Calculated properties

compound; case; method; remark; result
substitutional Hf at the Si site 5.1 Å below the Si/Ti-terminated Ti5Si3(0001) surface; -; rev-vdW-DF2; -; "signed vertical distance of Hf above the clean slab's top atoms -5.06 Å; Hf displacement from the ideal lattice site 0.13 Å; distance from the hafnium atom to its nearest titanium neighbor 2.67 Å; distance from the hafnium atom to its nearest silicon neighbor 2.85 Å; Bader charge on Hf -0.52 e; maximum relaxation distance of any host atom 0.21 Å"
a-In–Ga–Zn–O with cation ratio In:Ga:Zn = 1:2:1; "Ga atom (neighbours O at 1.82, 1.83 and 1.87 Å; H at 1.65 Å; nearest metal Ga at 3.07 Å; 1.65 Å from the defect) at interstitial H (charge -1; as H on metal; nearest metals Ga at 1.7 Å, In at 2.1 Å, Zn at 3.5 Å, Ga at 3.6 Å and Ga at 3.8 Å)"; r2SCAN; "such values missed their lab check; a learned potential made the glass; usually not the lowest form at this charge; includes a lasting rearrangement of the glass"; "⁷¹Ga quadrupolar coupling constant C_Q 3.7 MHz; asymmetry parameter of the nuclear quadrupole interaction 0.65"
iridium(111) carrying a quarter monolayer of oxygen in fcc hollows, (2×2); "band of the C-H stretch of CH2 bonded to two C (the highest in wavenumber of 3 such; 2 modes per cell) at the reacting site after the step Ru(EtCp)2 → C14H17Ru* + H* (Ru(EtCp)2 dissociates at a C-H bond of an ethyl's CH3), 1.0 nm² surface cell"; PBEsol; the product may have lower forms; mean length of the bonds involved in the stretch 1.109 Å
clean rutile TiO2(110); ordered monolayer of the amine C10H6F17N (R-NH2 → RNH2*, R = 1H,1H,2H,2H-perfluorodecyl), coverage 2.61 molecules nm⁻², 1 per surface cell; rev-vdW-DF2; "this kind of calculation missed its lab check; sensitive to the slab's thickness; such tilts were far too large"; inclination of the molecular tails to the surface normal 51 degrees